Simulation summary

Formula  System  Functional  Remark  5-cell median of the bottleneck energy on the easiest permeation path through the glass, relative to the permeant in vacuum [eV]  5-cell median of the bottleneck energy on the easiest diffusion path through the glass, relative to the most stable site [eV]
CH2-bridged OSG (SiCOH) with CH2 at 25% of the bridging sites (modeled as Si32C16O48H32)  one NH3 molecule  r2SCAN on r2SCAN+rVV10 geometries  not checked against measurements; the glass is a bond-switching model; in some cells a lower path may be missing, or the top is approximate, as no saddle converged, or what the saddle joins is unconfirmed  0.51  0.80